Computed values

SrMg3SnN4 (Cm)
functional: DFT-HSE06
electronic part of the relative permittivity (εel): 5.33
refr. index: 2.31
optical birefringence: 0.023
reflectance in the transparent region below the gap: 0.156
αel: 17.9 Å³ per formula unit

cesium chromium vanadium oxide (CsCrV2O7) (P2/c, no. 13)
functional: DFT-HSE06
electronic part of the relative permittivity (εel): 4.12
refr. index: 2.03
optical birefringence: 0.243
reflectance in the transparent region below the gap: 0.116
αel: 17.9 Å³ per formula unit

Cd3ZnS4 (P-43m)
functional: DFT-HSE06
electronic part of the relative permittivity (εel): 5.17
refr. index: 2.27
optical birefringence: 0.000
reflectance in the transparent region below the gap: 0.151
αel: 26.4 Å³ per formula unit

rubidium palladium fluoride (RbPd2F5) (Imma, no. 74)
functional: r2SCAN and HSE06
electronic part of the relative permittivity (εel): 2.81
ε0 − ε∞: 3.51
refr. index: 1.67
optical birefringence: 0.078
reflectance in the transparent region below the gap: 0.064
αel: 11.7 Å³ per formula unit

NaCdAsO4 (Pnma)
functional: DFT-HSE06
electronic part of the relative permittivity (εel): 2.92
refr. index: 1.71
optical birefringence: 0.018
reflectance in the transparent region below the gap: 0.068
αel: 8.92 Å³ per formula unit

FeTaNbO6 (P42nm)
functional: DFT-HSE06
electronic part of the relative permittivity (εel): 5.25
refr. index: 2.29
optical birefringence: 0.118
reflectance in the transparent region below the gap: 0.154
αel: 14.6 Å³ per formula unit

RbCr(C2O4)2·2H2O (C2/m, no. 12)
functional: r2SCAN+U and HSE06
electronic part of the relative permittivity (εel): 2.33
ε0 − ε∞: 2.01
refr. index: 1.53
optical birefringence: 0.246
reflectance in the transparent region below the gap: 0.043
αel: 17.9 Å³ per formula unit

CaBiBS4 (C2/m, no. 12)
functional: r2SCAN and r2SCAN+rVV10
electronic part of the relative permittivity (εel): 6.04
ε0 − ε∞: 20.7
refr. index: 2.46
optical birefringence: 0.578
reflectance in the transparent region below the gap: 0.178
αel: 24.1 Å³ per formula unit

indium gallium fluoride (In5GaF8) (I-4, no. 82)
functional: DFT-r2SCAN
remark: has imaginary modes
electronic part of the relative permittivity (εel): 4.32
refr. index: 2.08
optical birefringence: 0.010
reflectance in the transparent region below the gap: 0.123
αel: 35.0 Å³ per formula unit
highest polar LO phonon frequency: 623 1/cm

silver palladium oxide (AgPdO2) (P2/m, no. 10)
functional: DFT-HSE06
electronic part of the relative permittivity (εel): 8.30
refr. index: 2.88
optical birefringence: 0.400
reflectance in the transparent region below the gap: 0.235
αel: 8.93 Å³ per formula unit

nickel manganese oxide (NiMn4O8) (C2/m, no. 12)
functional: r2SCAN+U and HSE06
electronic part of the relative permittivity (εel): 5.30
ε0 − ε∞: 6.28
refr. index: 2.30
optical birefringence: 0.673
reflectance in the transparent region below the gap: 0.156
αel: 20.5 Å³ per formula unit

strontium magnesium titanium oxide (SrMg2Ti2O7) (Imm2, no. 44)
functional: DFT-r2SCAN
remark: has imaginary modes
electronic part of the relative permittivity (εel): 4.57
refr. index: 2.14
optical birefringence: 0.141
reflectance in the transparent region below the gap: 0.132
αel: 17.3 Å³ per formula unit
highest polar LO phonon frequency: 854 1/cm

AgZrO(PO4) (C2/c)
functional: DFT-HSE06
electronic part of the relative permittivity (εel): 3.43
refr. index: 1.85
optical birefringence: 0.127
reflectance in the transparent region below the gap: 0.089
αel: 11.4 Å³ per formula unit

orthorhombic Sm2TiO5
functional: DFT-r2SCAN
electronic part of the relative permittivity (εel): 4.20
ε0 − ε∞: 11.5
refr. index: 2.05
optical birefringence: 0.039
reflectance in the transparent region below the gap: 0.119
αel: 14.0 Å³ per formula unit

Sr2PO3N (Pnma, no. 62)
functional: DFT-HSE06
electronic part of the relative permittivity (εel): 3.24
refr. index: 1.80
optical birefringence: 0.029
reflectance in the transparent region below the gap: 0.082
αel: 9.96 Å³ per formula unit

Sr3CrSbO7 (I4mm, no. 107)
functional: DFT-HSE06
electronic part of the relative permittivity (εel): 3.83
refr. index: 1.96
optical birefringence: 0.000
reflectance in the transparent region below the gap: 0.105
αel: 18.7 Å³ per formula unit